Simulation summary

r2SCAN+rVV10 run on Ti(CO3)2 (P21/c) finished: magnetic moment per atom = 0.0 μB/atom
DFT-r2SCAN run on La3AgO5 (Pnma) finished: magnetic moment per atom = 0.0 μB/atom
DFT-r2SCAN run on Cd₅Mn₂Fe₈Ga₆S₂₈ (P1) (remark: the magnetic order is undecided) finished: magnetic moment per atom = 0.2 μB/atom
r2SCAN+U run on Ac₂FeAlO₆ (P4/mbm) finished: magnetic moment per atom = 0.0 μB/atom
r2SCAN+rVV10 run on BiMnO₃ (P6₃cm) (remark: the magnetic order is undecided) finished: magnetic moment per atom = 0.3 μB/atom [measured: BiMnO3 (phase not stated): saturation moment per atom = 0.72 μB (bulk, low temperature, per perovskite unit cell)]
r2SCAN+U run on O3-type Na₃BiNi₂O₆ finished: magnetic moment per atom = 0.0 μB/atom
r2SCAN+U run on LiVSiO₄ (P4₁22) finished: magnetic moment per atom = 0.0 μB/atom
r2SCAN+rVV10 run on MgSnSb2 (I-42d) finished: magnetic moment per atom = 0.0 μB/atom
DFT-r2SCAN run on ScSi3 (Imma) finished: magnetic moment per atom = 0.0 μB/atom
r2SCAN+U+rVV10 run on CuAl₂O₄ (C2/m) finished: magnetic moment per atom = 0.0 μB/atom
r2SCAN+rVV10 run on InSn (P6/mmm) finished: magnetic moment per atom = 0.0 μB/atom
DFT-r2SCAN run on Ti₂VCoZnSi (Pmmn) (remark: the magnetic order is undecided) finished: magnetic moment per atom = 0.0 μB/atom
DFT-r2SCAN run on tetragonal tungsten bronze Ba₃Nb₅O₁₅ finished: magnetic moment per atom = 0.0 μB/atom
r2SCAN+U run on LaTi₇O₁₂ (Pca2₁) finished: magnetic moment per atom = 0.3 μB/atom
DFT-r2SCAN run on Zn3O2 (P3m1) finished: magnetic moment per atom = 0.0 μB/atom
r2SCAN+rVV10 run on Cu₃AsP (Cmcm) finished: magnetic moment per atom = 0.0 μB/atom